Computed values

[rev-vdW-DF2] MoO₂F adsorbed on the Mo(321) surface (remark: this method missed its lab check on binding energies): harmonic-oscillator adsorption free energy at 10 Pa, 200 °C = -4.74 eV, harmonic-oscillator adsorption free energy at 10 Pa, 300 °C = -4.44 eV, harmonic-oscillator adsorption free energy at 10 Pa, 400 °C = -4.15 eV
[LC-ωPBE-D3(BJ)/SMD//B3LYP-D4 with no outer waters] aqueous conversion of [Al(C2H6O2)(H2O)5]³⁺ (octahedral, singlet, ligand bound by 1 alcohol OH, protonated at alcohol O and coordinated alcohol O) to [Al(C2H6O2)(H2O)4]³⁺ (octahedral, singlet, ligand bound by 2 alcohol OH, protonated at coordinated alcohol O ×2), balanced by liquid water; ligand, in any protonation state: ethylene glycol (remark: not checked against measurements): ΔG° at 25 °C = 4.6 kJ/mol
[r2SCAN-D4//PBE0-D3(BJ)] the gas-phase reaction Al(CH3CH(CH2)CH3)2I → Al(CH3CH(CH2)CH3)2 + I (remark: not checked against measurements): enthalpy change for the reaction at 298 K = 356.5 kJ/mol
[r2SCAN+rVV10] W(CO)6 adsorbed on bare Ru(0001), coverage 0.99 per nm², reacted: split into WC5O5 (on Ru) and CO (on Ru), 1 W-C bond opened (remark: this method missed its lab check; other products may be lower): reactive adsorption energy from the gas (negative if exothermic) = -4.45 eV